First-principles data

Crystal; Space group; Case; Functional; Remark; Result
PtCrF6; #2; -; r²SCAN; -; "shear modulus (Hill average) 29.55 GPa; Young's modulus (Hill average) 73.84 GPa; highest zone-centre vibration of the computed cell 618.6 cm⁻¹; largest spin moment on one atom 2.446 μB; Poisson's ratio (Hill average) 0.249; longitudinal speed of sound in a polycrystal 3.800 km/s"
Au4Ti; #87; (001) biaxial strain, ε = -2%; HSEsol; doubtful: the average over energy may be far from the value at the Fermi level itself, and can even change the other way; density of states within about 0.2 eV of the Fermi level 0.358 states/eV per atom
Li2HPS4; #1; -; HSE; -; energy of formation -0.73 eV/atom
Sn6CuLa2; #38; -; PET-OMAD-S (machine-learned potential); without LO-TO splitting; top optical phonon 218 cm-1
Cd2Pd5Ag; #139; -; SevenNet-l3i5 (machine-learned potential); -; volume 16.7 Å³/atom
BiIn2Au8; #2; (100) biaxial strain, ε = -0.8%; r²SCAN; -; density of states within about 0.4 eV of the Fermi level 0.306 states/eV per atom
Co3NiGe3Si; #146; (10-10) biaxial strain, ε = -0.8%; PET-MAD-S 1.6 (machine-learned potential); -; volume 11.6 Å³/atom
VZr2Sb; #123; -; BLYP; doubtful: it includes the strain energy of another functional's geometry; energy of formation -0.13 eV/atom
CoBaSe2O8; #148; 120° magnetic spiral; r²SCAN; -; net moment 0.00 μB/atom
HfZrSn2As2; Ima2; -; r²SCAN; -; calculated band gap 0.00 eV
GeS2; #205; -; PET-OMat-S (machine-learned potential); doubtful: it includes the strain energy of another functional's geometry; energy relative to the P3121 structure 325.7 meV/atom
D03 Mn3Si; -; (001) biaxial strain, ε = +0.5%; PBEsol+DMFT; -; "largest lasting moment of a d shell in the paramagnet 2.230 μB; largest instantaneous moment of a d shell 2.704 μB"